Simulation summary

PBEsol run on H1 La2 Li1 O3 (Immm) finished: energy of formation = -2.63 eV per atom